Simulation summary

| Compound | Case | Method | Remark | Rise in G at 25 °C evaluated between the same two points as the ωB97M-V barrier [kJ/mol] |
|---|---|---|---|---|
| aqueous cleavage of the Si-C bond of Si(OH)3-C2H5 (a cluster model of a low-k film, as made or after a plasma) by HF2⁻ | associative pathway, 3 additional explicit waters, etchant concentration 1 mol/L | B3LYP-D4/C-PCM | this method missed its lab check | 185.4 |
| the aqueous cleavage of the Si-N bond of SiF3-N(CH3)2 (a cluster model of SiCN) by HF with H3O⁺ | 3 further explicit waters, etchant at 1 mol/L, its parts already together, associative path | B3LYP-D4/C-PCM | this method missed its lab check; ωB97M-V's Si-N barriers are far below those from measured etch rates | 75.8 |
| cleavage of Si(SiH3)(OH)2-H at the Si-H bond by F⁻ in the presence of NH4⁺ in aqueous solution, as a model of silicon | 3 additional explicit water molecules, 1 M preassociated etchant, associative pathway | B3LYP-D4/C-PCM | this method missed its lab check | 74.9 |
| aqueous cleavage of the Si-Si bond of SiHF-Si on an edge of a ten-atom cage cut from silicon and capped with H, as on a (100) face (a cluster model of silicon) by acid hydrolysis with H3O⁺ | associative pathway, 3 additional explicit waters, etchant concentration 1 mol/L | B3LYP-D4/C-PCM | this method missed its lab check; probably too high, as the hydronium must stay beside the bond | 166.4 |
| the aqueous cleavage of the Si-N bond of Si(OH)3-NHSiH3 (a cluster model of silicon nitride) by HF | no further explicit waters, etchant at 1 mol/L, associative path | B3LYP-D4/C-PCM | this method missed its lab check; ωB97M-V's Si-N barriers are far below those from measured etch rates | 50.2 |
| aqueous cleavage of the Si-O bond of Si(OH)3-OAs(OH)2 (a cluster model of arsenic-doped oxide) by two HF | 3 additional explicit water molecules, 1 M preassociated etchant, associative pathway | B3LYP-D4/C-PCM | this method missed its lab check | 48.0 |
| aqueous-phase scission of the silicon–germanium bond in Si(OH)3-Ge(GeH3)3 (a molecular model for SiGe) by the F⁻ ion | associative pathway, 3 additional explicit waters, etchant concentration 1 mol/L | B3LYP-D4/C-PCM | this method missed its lab check; ωB97M-V's barriers for Ge and SiGe are far above those from measured etch rates | 52.8 |
| the aqueous oxidation of the Si-P bond of SiH2(OH)-PH2 (a cluster model of phosphorus-doped silicon) by H2SO5 | 3 further explicit waters, etchant at 1 mol/L, its parts already together, multistep oxidation | B3LYP-D4/C-PCM | this method missed its lab check; B3LYP-D4 and ωB97M-V disagree, so the saddle may be misplaced | 49.0 |